Simulation summary

binary-encounter-Bethe (BEB) theory on G0W0 levels//ωB97X-D3(BJ) predicts that gaseous As(CF3)3 (name: tris(trifluoromethyl)arsine) (remark: not checked against measurements) has an ionization rate constant K$_{iz}$ for Maxwellian electrons at T$_{e}$ = 2 eV of 7.8e-17 m³/s, an ionization rate constant K$_{iz}$ for Maxwellian electrons at T$_{e}$ = 3 eV of 9.8e-16 m³/s, an ionization rate constant K$_{iz}$ for Maxwellian electrons at T$_{e}$ = 5 eV of 9.7e-15 m³/s and an ionization rate constant K$_{iz}$ for Maxwellian electrons at T$_{e}$ = 10 eV of 7.4e-14 m³/s. r2SCAN+rVV10 gives the etch step (*AsH)(*Br)2GaBr → the surface without it + GaBr3(g) (GaBr3 leaving; once the site has reacted with 3 HBr) on clean GaAs(110) (simulation cell of 1.35 nm²) a zero-point correction to the reaction energy to the separated products of -0.02 eV. r²SCAN gives an O atom (bonded to 2 Ga; 1.63 Å from the defect) at interstitial H (charge -1; as a hydroxyl; nearest metals Zn at 2.3 Å, Ga at 2.4 Å, Ga at 2.5 Å, Zn at 2.6 Å and Ga at 3.3 Å) in a-Ga-Zn-O (cation ratio Ga:Zn = 2:1) (remark: not checked against measurements; a learned potential made the glass; it may ionize in a larger cell; metals trap two of the electrons; without the cell's charged background, about 0.2 eV higher per unit of positive charge; with the core hole its sign may differ) an O 1s BE shift (initial state only) vs. mean O BE of the defect-free film of -0.60 eV and an initial-state ΔBE(O 1s) vs. the same atom without the defect of 0.06 eV. r2SCAN ΔSCF predicts that an In atom (with a share of the trapped electrons; neighbours O at 2.15, 2.21, 2.27, 2.36 and 2.36 Å; nearest metal In at 2.74 Å; 2.72 Å from the defect) at interstitial H (charge -1; as a hydroxyl; nearest metals Ga at 2.4 Å, In at 2.6 Å, In at 2.7 Å, In at 2.7 Å and In at 3.2 Å) in amorphous oxide with a metal composition of In:Ga:Zn = 10:1:1 (remark: not checked against measurements; a learned potential made the glass; metals trap two of the electrons, and in HSE06 such forms are almost never as stable as charge +1; includes a lasting rearrangement of the glass; without the cell's charged background, about 0.2 eV higher per unit of positive charge) has an indium 3d core-level binding energy minus its mean value in the film without defects of 0.00 eV. ωB97M-V/C-PCM//B3LYP-D4 predicts that the aqueous cleavage of the Si-H bond of Si(OH)-H on an edge of a ten-atom cage cut from silicon and capped with H, as on a (100) face (a cluster model of silicon) by acid hydrolysis with H3O⁺ (microsolvated by 3 additional H2O, c(etchant) = 1 mol/L, direct path without an adduct) (remark: this method missed its lab check; the change with temperature is unreliable; probably too high, as the hydronium must stay beside the bond) has a decadic logarithm of the Eyring–Polanyi rate per bond in s⁻¹ at 80 °C with etchant at 1 mol dm⁻³ of -8.1 and a decadic logarithm of the Eyring–Polanyi rate per bond in s⁻¹ at 160 °C with etchant at 1 mol dm⁻³ of -5.9. HSE06 on r2SCAN geometries gives an O atom (bonded to 2 In, 1 Ga and 1 Zn; 2.65 Å from the defect) at an O vacancy holding one H (charge +1; as H on metal; the missing O was bonded to 1 In and 2 Ga; nearest metals Ga at 1.9 Å, Ga at 2.2 Å, In at 2.8 Å, In at 3.4 Å and In at 3.5 Å) in amorphous In-Ga-Zn oxide (In:Ga:Zn = 3:1:1) (remark: such values missed their lab check; a learned potential made the glass) a ¹⁷O C_Q of -2.83 MHz. r2SCAN+rVV10 predicts that Ge(100)-(2×1) with singly H-capped dimer atoms and 12.5 O/nm² adsorbed (surface area of 1.28 nm² per cell) (remark: a rebuilt layer, which a real surface needn't reach; from a provisional projection) has a mean ICOHP of O–Ge pairs for added O bonded to 1 Ge and 1 H of -7.65 eV, an ICOBI O–Ge bond order averaged over added O with 1 Ge and 1 H neighbors of 0.81, an O–H ICOHP averaged over added O coordinated to 1 Ge and 1 H of -9.21 eV and a mean ICOBI(O–H) bond order, added O bonded to 1 Ge and 1 H of 0.73. harmonic transition-state theory on optB88-vdW//rev-vdW-DF2 predicts that the reaction IrCp(CO)2* → Ir(CO)2* + (Cp)* on Ir(211) precovered with 7.7 O per nm² (1.82 nm² cell) (remark: the same calculation in rev-vdW-DF2 missed its lab check on clean surfaces' barriers; an adsorbed state may be short-lived; the barrier may be too high, as the path starts above the reactants' lowest state; no saddle was found on the path; may be too fast, as any rise to the separated fragments isn't counted) has a log10(k$_{f}$/s⁻¹) at 200 °C of 10.0, a log10(k$_{f}$/s⁻¹) at 300 °C of 10.7 and a log10(k$_{f}$/s⁻¹) at 400 °C of 11.2. rev-vdW-DF2//r2SCAN+rVV10 gives the reaction AsH2C(CH3)3(g) → AsH2* + C(CH3)3* (dissociative adsorption; AsH2 goes to the Ga atom and C(CH3)3 to the Sb atom) at two bonded surface atoms (bare Ga and bare Sb) on clean GaSb(110) surface (A = 1.58 nm² per surface cell) (remark: not checked against measurements) a reactant adsorption energy (negative if bound) of -0.77 eV and an energy of reaction, from isolated reactants to product of -0.76 eV. r²SCAN gives a freestanding 1.17 nm thick membrane with (110) surface orientation, made of Nb (space group Im-3m) (5-atomic-layer slab, ordered N adsorption on the top side at a coverage of 6.4 × 10¹⁴ atoms/cm²) (remark: this method missed its lab check on elements' work functions; magnetic here, unlike the bulk, perhaps spuriously) an average work function of the top and bottom surfaces of 4.55 eV. r2SCAN+rVV10//rev-vdW-DF2 gives AlH$_{2}$(N(CH$_{3}$)$_{3}$)* decomposition to AlH$_{2}$* and N(CH$_{3}$)$_{3}$* on the aluminum-terminated (100) surface of NiAl (remark: the same calculation in rev-vdW-DF2 missed its lab check; only an estimate, as no saddle converged) a forward barrier E$_{a}$,fwd, referenced to the adsorbed reactant of 1.07 eV. r²SCAN predicts that Co substituting for Ni at the (011) twin boundary in MnP-type NiSi (one solute atom per 0.66 nm²) (remark: not checked against measurements) has a Rice-Wang strengthening energy per solute atom (positive = strengthening, negative = embrittling), solute in its most stable site on either fracture surface of 0.20 eV, a change in the Griffith work of interfacial separation due to the solute (most stable site on either fracture surface) of 0.05 J/m² and a ΔE$_{seg}$,surf vs substitutional site in bulk NiSi, most stable site on either fracture surface, negative if bound of 0.18 eV. harmonic transition-state theory on RPBE//rev-vdW-DF2 gives CH$_{2}$C(CH$_{2}$)NCHC(ads) → CH$_{2}$C(CH$_{2}$)N(ads) + CHC(ads) on NiSi$_{2}$(111) (Si termination, Si precoverage 15.6 nm⁻²) (in-plane cell area 1.15 nm²) (remark: the surface itself rearranges; the barrier may be too high, as the path starts above the reactants' lowest state) a log10(k$_{f}$/s⁻¹) at 200 °C of 0.1, a log10(k$_{f}$/s⁻¹) at 300 °C of 2.5 and a log10(k$_{f}$/s⁻¹) at 400 °C of 4.2. r²SCAN predicts that a V_O–H pair near the monoclinic HfO$_{2}$(001)/amorphous SiO$_{2}$ heterointerface (d$_{int}$ = 2.0 Å (in a-SiO$_{2}$, from interface #1)) (remark: one site in one model; a nearby site is lower; a lower state of another sort isn't counted; includes a wider rearrangement of the stack; not checked against measurements) has a binding energy (positive if bound) relative to interstitial H 3.2 Å into the amorphous SiO2 (Fermi level at the CBM of monoclinic HfO2) of 1.58 eV. rev-vdW-DF2 gives an ordered monolayer of the thiol C6HF5S (R-SH → RS* + H*, R = pentafluorophenyl, H* on a surface anion) on clean monoclinic HfO$_{2}$(001) (2.53 molecules/nm², 2 per cell) (remark: this kind of calculation missed its lab check; such tilts were far too large; includes a rearrangement of the surface) a tail tilt ⟨θ⟩ from the surface normal of 53 degrees. r2SCAN-D4/SMD//B3LYP-D4 gives wet-chemical oxidation of the Si-Si bond in the silicon model cluster SiH$_{3}$-SiH$_{3}$ by aqueous H$_{2}$O$_{2}$ (1 M etchant, +4 explicit H2O, multi-step oxidation) (remark: this method missed its lab check; the change with temperature is unreliable) a decadic logarithm of the Eyring–Polanyi rate per bond in s⁻¹ at 80 °C with etchant at 1 mol dm⁻³ of -0.9.